Simulation summary

According to r2SCAN, O interstitial in amorphous In-Ga-Zn-O (In:Ga:Zn = 5:1:3) (site whose relaxed q = 0 state is a peroxy group, bonds in Å: first O to Zn 1.97 and In 2.35, second O to In 2.11 and 2.16) (remark: a learned potential made the glass; not checked against measurements, and a related check on crystals missed; a single hole may be bound too weakly; one site in one model) has an effective electron correlation energy (U) of 0.03 eV. At the HISS level, an O vacancy near the SiO2/Si0.75Ge0.25(001) interface, with Si0.75Ge0.25 strained to Si (at a depth of 0.4 Å in amorphous SiO2 from interface 1, 2-fold coordinated by Si) (remark: one site in one model; the same calculation in HSE06 missed its lab check) shows a defect effective U parameter centered on charge state +1 of -2.66 eV. At the HSE06 level, a Si vacancy near the interface of SiO2 on relaxed Si0.5Ge0.5(001) (8.9 Å into the Si0.5Ge0.5 from interface 2, at a site bonded to 2 Ge + 2 Si) (remark: one site in one model; a nearby site is lower; a lower state of another sort isn't counted; this method missed its lab check) shows a defect effective U parameter centered on charge state -3 of 0.26 eV. According to r2SCAN, interstitial H near the interface of SiO2 on Si(001) (model 2) (1.3 Å into the Si from interface 1, bonded to 2 Si at charge +1, bonded to 1 Si at charge -1) (remark: one site in one model; the same calculation in HSE06 missed its lab check) has a defect effective U parameter centered on charge state 0 of 0.34 eV. According to HSE06, interstitial H near the interfaces of ZrO2 over SiO2 on Si(001) (1.4 Å deep in a-ZrO2 from interface 3, the 2nd SiO2/ZrO2 interface, bonded to 1 O at q = +1, to 2 Zr at q = -1) (remark: one site in one model; the H stays a proton, with its electrons on the stack's own atoms; not converged with the cell's size; this method missed its lab check) has a defect effective U parameter centered on charge state 0 of -1.69 eV. According to HISS, an interstitial H atom close to the interface between SiO2 and 4H-SiC(11-20) (on the a-SiO2 side, 4.3 Å from interface 1, bonds: 1 O at charge +1, 1 Si at charge -1) (remark: one site in one model; its rebonding leaves an atom further out short of a bond; the H stays a proton, with its electrons on the stack's own atoms; not converged with the cell's size; the same calculation in HSE06 missed its lab check) has a defect effective U parameter centered on charge state 0 of -0.50 eV. At the HISS level, near-interface N_O in an a-Al2O3/a-In3GaZn2O8 stack (at a depth of 5.3 Å in amorphous Al2O3 from interface 1, 4-fold coordinated by Al) (remark: one site in one model; the same calculation in HSE06 missed its lab check) shows a defect effective U parameter centered on charge state 0 of 0.69 eV. At the HISS level, interstitial O near the interface of monoclinic HfO2(001) on amorphous SiO2 (5.5 Å into the amorphous SiO2 from interface 1, bonded to 1 O at charge +2, bonded to 2 Si at charge -2) (remark: one site in one model; includes a wider rearrangement of the stack; the defect moves or rebonds away from this site; its depth differs with its charge; the same calculation in HSE06 missed its lab check) shows a defect effective U parameter centered on charge state +1 of -0.85 eV and a defect effective U parameter centered on charge state 0 of 1.90 eV. At the TASK level, a Ge vacancy near the interface of GeO2 on Ge(001) (7.9 Å into the Ge from interface 1, at a site bonded to 4 Ge) (remark: one site in one model; a nearby site is lower; a lower state of another sort isn't counted; not converged with the cell's size; the same calculation in HSE06 missed its lab check) shows a defect effective U parameter centered on charge state -3 of 0.31 eV. At the r2SCAN level, O-vacancy defect near the interface of an amorphous La2O3 film on amorphous HfO2 (interface 1, depth 1.3 Å into a-HfO2, CN(Hf) = 3, CN(La) = 1) (remark: one site in one model; not converged with the cell's size; the same calculation in HSE06 missed its lab check) shows a defect effective U parameter centered on charge state -1 of 0.06 eV. According to r2SCAN, interstitial Ge near the interface of HfO2/SiO2 on Si0.75Ge0.25(001) strained to Si (0.9 Å into the Si0.75Ge0.25 from interface 4, the lower (001) face of Si0.75Ge0.25 against SiO2, bonded to 3 O at charge +2, bonded to 2 Si at charge -1) (remark: one site in one model; its depth differs with its charge; the same calculation in HSE06 missed its lab check) has a defect effective U parameter centered on charge state +1 of -0.39 eV. At the HISS level, self-trapped holes (a peroxide at charge +2) in amorphous In-Zn oxide (In:Zn = 5:1) (residing within a few Å of oxygen at the upper edge of the valence band, initially 2.16, 2.16, 2.25 and 2.49 Å from its bonded indium atoms) (remark: a learned potential made the glass; not checked against measurements, and a related check on crystals missed; a single hole may be bound too weakly; one site in one model) shows an effective electron correlation energy (U) of -0.49 eV. According to HISS, the S_O substitutional defect near the interface of amorphous Al2O3 on 1L MoS2 (at a depth of 6.6 Å in amorphous Al2O3 from interface 1, 3-fold coordinated by Al) (remark: one site in one model; includes a wider rearrangement of the stack; the same calculation in HSE06 missed its lab check) has a defect effective U parameter centered on charge state +1 of -1.92 eV. According to TASK, an Al vacancy near the interface of SiO2 on the polar faces of Al0.25Ga0.75N (3.1 Å into the Al0.25Ga0.75N from interface 1, the metal face, (0001), of Al0.25Ga0.75N against SiO2, site bonded to 4 N) (remark: one site in one model; not converged with the cell's size; the same calculation in HSE06 missed its lab check) has a defect effective U parameter centered on charge state -1 of 0.85 eV. At the TASK level, interstitial H near the interface of SiO2 on relaxed Si0.25Ge0.75(001) (on the a-SiO2 side, 1.2 Å from interface 2, bonds: 1 Ge at charge +1, 1 Si at charge -1) (remark: one site in one model; its rebonding leaves an atom further out short of a bond; its depth differs with its charge; the same calculation in HSE06 missed its lab check) shows a defect effective U parameter centered on charge state 0 of 0.05 eV. At the HSE06 level, an Al vacancy near the interface of pseudomorphic Al0.5Ga0.5N on GaN(0001) (4.1 Å into the Al0.5Ga0.5N from interface 1, the Ga face, (0001), of GaN against Al0.5Ga0.5N, at a site bonded to 4 N) (remark: one site in one model; this method missed its lab check) shows a defect effective U parameter centered on charge state -1 of 0.42 eV and a defect effective U parameter centered on charge state -2 of 0.27 eV.